Simulation summary

| Formula | Case | Functional | Remark | Result |
|---|---|---|---|---|
| gaseous Mo(cod)(CO)3 | name: tricarbonyl(1,5-cyclooctadiene)molybdenum | ωB97M-V without VV10//ωB97X-D3(BJ) | - | dipole moment 5.90 D |
| gaseous Re(CO)5 | - | PBE0-D3(BJ) | - | dipole moment 0.62 D; HOMO energy -5.99 eV; calculated HOMO-LUMO gap 2.30 eV; zero-point energy 110.8 kJ/mol; standard entropy at 298 K 446 J/(mol K); harmonic wavenumber of the strongest infrared band 2094 cm-1 |
| gaseous CoH(OSiH3)Cp(CO) | - | ωB97X-D3(BJ) | - | dipole moment 5.05 D |
| an isolated pair of neutral He and In atoms | lowest electronic state found, positive if the In end is positive | scalar-relativistic r2SCAN | - | dipole moment (1.3 Å apart) -2.56 D; dipole moment (1.4 Å apart) -2.32 D; dipole moment (1.5 Å apart) -2.07 D; dipole moment (1.6 Å apart) -1.83 D; dipole moment (1.8 Å apart) -1.39 D; dipole moment (2 Å apart) -1.02 D |
| pair of neutral V and Pd atoms in vacuum | lowest-lying state found, taken as positive with the positive pole at Pd | scalar-relativistic r2SCAN | - | dipole moment (2 Å apart) -1.63 D |
| gaseous [GaMe2(NEt2)]2 | - | PBE0-D3(BJ) | - | dipole moment 0.70 D; HOMO energy -6.60 eV; calculated HOMO-LUMO gap 6.28 eV; zero-point energy 1118.5 kJ/mol; standard entropy at 298 K 688 J/(mol K); harmonic wavenumber of the strongest infrared band 3124 cm-1 |
| gaseous Ta(C8H5F3NO)(OiPr)4 (C8H5F3NO has SMILES [O-]C(=Cc1ccccn1)C(F)(F)F) | from the crystal with space group P21/c, 4 formula units per primitive cell, hypothetical packing copied from the Nb analogue | rev-vdW-DF2 | - | dipole moment 4.67 D; mean Ta-O bond length 1.952 Å; mean Ta-N bond length 2.367 Å |
| gaseous PH2F | - | PBE0-D3(BJ) | - | dipole moment 1.32 D; HOMO energy -7.88 eV; calculated HOMO-LUMO gap 6.89 eV; zero-point energy 51.2 kJ/mol; standard entropy at 298 K 244 J/(mol K); harmonic wavenumber of the strongest infrared band 816 cm-1 |
| gaseous MoCl(CO)2 | name: dicarbonylchloromolybdenum | ωB97M-V without VV10//ωB97X-D3(BJ) | a ground state's spin is unsure | dipole moment 1.80 D |
| gaseous Co(SiH3)2(CO)2(NO) | - | ωB97X-D3(BJ) | spin-contaminated | dipole moment 0.35 D |
| gaseous Si(CH3)3(NHSi(OSiH3)3) | - | ωB97X-D3(BJ) | - | dipole moment 1.21 D |
| gaseous Cu(C5H2F7N2)2 (C5H2F7N2 has SMILES N=C(C(F)=C([NH-])C(F)(F)F)C(F)(F)F) | from the crystal with space group P21/c, 4 formula units per primitive cell | rev-vdW-DF2 | - | dipole moment 0.00 D; mean Cu-N bond length 1.942 Å |
| gaseous PH2Me | name: methylphosphine | ωB97M-V without VV10//ωB97X-D3(BJ) | - | dipole moment 1.11 D |
| pair of neutral N and Mg atoms in vacuum | lowest-lying state found, taken as positive with the positive pole at Mg | scalar-relativistic r2SCAN | - | dipole moment (0.3 Å apart) -1.58 D; dipole moment (0.35 Å apart) -1.46 D; dipole moment (0.4 Å apart) 1.61 D; dipole moment (0.45 Å apart) 1.86 D; dipole moment (0.5 Å apart) 1.73 D; dipole moment (0.6 Å apart) 1.38 D |
| gaseous triplet CuH(NH2)I | - | ωB97X-D3(BJ) | a species has a lower, rearranged form; a species is a high-lying triplet, not what would really form | dipole moment 3.34 D |
| gaseous BMe3(NCMe) | name: (acetonitrile)trimethylboron | ωB97M-V without VV10//ωB97X-D3(BJ) | - | dipole moment 7.33 D |
| gaseous Mo(SiH2Cl)Cl4 | - | ωB97X-D3(BJ) | - | dipole moment 2.89 D |
| gaseous SiCl4(PMe3) | - | PBE0-D3(BJ) | - | dipole moment 7.41 D; HOMO energy -7.60 eV; calculated HOMO-LUMO gap 6.73 eV; zero-point energy 320.3 kJ/mol; standard entropy at 298 K 486 J/(mol K); harmonic wavenumber of the strongest infrared band 537 cm-1 |
| gaseous GaHI2 | - | PBE0-D3(BJ) | - | dipole moment 1.02 D; HOMO energy -7.70 eV; calculated HOMO-LUMO gap 5.66 eV; zero-point energy 21.5 kJ/mol; standard entropy at 298 K 336 J/(mol K); harmonic wavenumber of the strongest infrared band 591 cm-1 |
| pair of neutral Ge and Tc atoms in vacuum | lowest-lying state found, taken as positive with the positive pole at Tc | scalar-relativistic r2SCAN | - | dipole moment (0.7 Å apart) 0.09 D; dipole moment (0.8 Å apart) 0.02 D; dipole moment (0.9 Å apart) -0.24 D; dipole moment (1 Å apart) -0.43 D; dipole moment (1.1 Å apart) -0.14 D; dipole moment (1.2 Å apart) 1.08 D |
| gaseous ZrMeCl3 | name: trichloro(methyl)zirconium | ωB97M-V without VV10//ωB97X-D3(BJ) | - | dipole moment 1.24 D |
| pair of neutral Ti and Sn atoms in vacuum | lowest-lying state found, taken as positive with the positive pole at Sn | scalar-relativistic r2SCAN | - | dipole moment (2 Å apart) -3.03 D; dipole moment (2.2 Å apart) -3.52 D; dipole moment (2.4 Å apart) -2.78 D |
| gaseous WF4 | - | ωB97X-D3(BJ) | - | dipole moment 0.01 D |
| gaseous [BMe2(OiPr)]2 | - | PBE0-D3(BJ) | - | dipole moment 0.31 D; HOMO energy -7.97 eV; calculated HOMO-LUMO gap 7.73 eV; zero-point energy 930.3 kJ/mol; standard entropy at 298 K 624 J/(mol K); harmonic wavenumber of the strongest infrared band 1394 cm-1 |